First-principles data

## W3MoSe8 [P-6m2]
LDA+SOC results
calculated band gap: 0.78 eV

## CHf2N [Pmm2]
r2SCAN meta-GGA results
calculated band gap: 0.00 eV

## Bi4Se4Sn [C2/m], on the lattice of Bi4SnTe4
r2SCAN meta-GGA results
calculated band gap: 0.00 eV

## Sr3Ta2TiO9 [P-3m1], -2.4% uniaxial strain along [11-20], other dimensions held
DFT-LDA results
calculated band gap: 0.00 eV